Calculated properties

compound, system, theory, remark, "relative energy referenced to the average of the two adjacent charge states (if positive, not stable at any Fermi level) [eV]"
amorphous InGaZnO4 of low density (5.53 g/cm³), "O vacancy holding one H (charge 0; as H on metal; the missing O was bonded to 1 In, 1 Ga and 1 Zn; nearest metals Ga at 1.7 Å, Zn at 2.2 Å, In at 2.6 Å, Zn at 3.1 Å and Zn at 3.5 Å)", HSE06, not checked against measurements; a learned potential made the glass, 0.40